We ran r2SCAN+U on tetragonal Pr2NiO4 (space group I4/mmm) and found that its valence-band hole effective mass within the ab plane is 0.66 m_e.
When monoclinic NaAc2TaO6 (space group P21/c) is calculated with r²SCAN, the hole effective mass along the b axis is 3.4 m_e, the hole eff. mass (3° from c) is 3.5 m_e and the hole effective mass at 3° from the normal to the bc plane is 11 m_e.
We ran r2SCAN+rVV10 on monoclinic KBeGaBr4 (space group P21/m) and found that its hole effective mass along the b axis is 1.6 m_e, its hole mass m_h at 4 degrees from [101] is 1.6 m_e and its hole effective mass at 20° from the a axis is 4.3 m_e.
When orthorhombic Na2LiAuSe2 (space group Ibam) is calculated with r²SCAN, the hole mass along the a-axis is 0.97 m_e, the hole effective mass along the b axis is 2.3 m_e and the m_h* along c is 3.5 m_e.